DFT results

At the r²SCAN level, SbBSe (space group R-3m) (remark: doubtful: it includes the strain energy of another functional's geometry) shows a formation enthalpy of 0.53 eV/atom. At the PBEsol+SOC level, CoNi4Cu3 (space group P2/m) (under biaxial strain of +2% in the (001) plane) shows a magnetic moment of 0.41 μ_B/atom. At the GGA-PBEsol level, CoAg2Cu2 (space group I4/mmm) (+2% biaxial strain in (001), no Poisson relaxation) shows an electronic DOS in a window of about ±0.2 eV centered on the Fermi energy of 0.771 states/eV per atom, a near-EF spin polarization of -59.94 %, a largest atomic spin magnetic moment of 1.521 Bohr magnetons, a local orbital moment on the most magnetic species of 0.114 Bohr magnetons, a strain energy per atom of 9.380 meV atom⁻¹ and a half-trace of the in-plane stress tensor (compression negative) of 5.505 GPa. At the HSE06+D3 level, C18H10Cl2O2Te2 (space group P-1) shows a calculated minimum direct band gap of 1.575 eV. At the GGA-PBEsol level, Mg2Sc2O5 (space group P63/mmc) shows a formation enthalpy of -3.15 eV/atom. According to HISS, C20H20S2 (space group P-1) has a calculated energy band gap of 3.63 eV. According to r²SCAN+D4, C2H6Hg2O6S2 (space group C2/c) (at 6 GPa) has an average electron effective mass of 0.71 m_e. According to r²SCAN, NbGeC2 (space group P3m1) has a calculated energy band gap of 0.00 eV.